{"formula": "β-Si3N4(10-10) with 4.5 NH2 and 4.5 NH per nm²", "case": "recoil ejection of NH2 from the surface, kick along the outward normal to the group NH2 as a whole, which has 1 N-Si bond to the surface and whose N lies 0.52 Å below the highest atom, 1.32 nm² cell at 0 K", "xc": "r2SCAN", "initial length of the N–Si bond to the surface [Å]": 1.73, "mean N-H bond length within the group (before the kick) [Å]": 1.02, "Σq_Bader of the group before the kick [e]": -0.76, "q_Bader of the kicked N (before the kick) [e]": -1.64, "mean Bader charge on the bonded Si neighbors before the kick [e]": 3.08}